{"formula": "Mn2CoRu", "sg": "F-43m", "xc": "r²SCAN", "density [g/cm³]": 8.50, "energy above competing phases [meV/atom]": 124, "cohesive energy [eV/atom]": 4.41, "states at Fermi level [per eV per atom]": 0.53}